compound; symmetry; case; theory; remark; result
Co4Pd3; C2/m; -; EAM (force field); -; "isotropic shear modulus μ (Hill approximation) 54.72 GPa; isotropic Young's modulus in the Voigt–Reuss–Hill (VRH) scheme 149.5 GPa; Poisson's ratio νH in the Hill approximation 0.366"
SnGe3; P-4m2; -; GFN1-xTB (tight binding); -; incompressibility 69 GPa
WSSe; -; S_W^0 defect in a sheet, cell size N_atoms = 36; DFT (PBEsol); doubtful; work function 5.03 eV
HfTiSi4; F222; (110) surface, 6.3 Å film; optB88-vdW; doubtful: it includes the strain energy of another functional's geometry; surface energy σ 2.26 J/m2
YInScAlN4; Cm; -; DFT (PBE); -; volume per atom 14.8 A^3/atom
MoSe2; -; atomically thin sheet; DFT (PBE); -; ionisation energy 5.32 eV
NbSi2C3; P3m1; V_Si^0 defect (site 2 of 2), cell size N_atoms = 24; r2SCAN meta-GGA; -; "mean outward displacement of first-shell atoms from the defect site 0.197 Å; maximum host-atom displacement 0.225 Å"
4H-Ge(0001); -; hydrogen-terminated film, 6.7 Å thick; r2SCAN meta-GGA; doubtful: it includes the strain energy of another functional's geometry; surface formation energy with respect to the bulk and H2 molecules 0.261 J/m2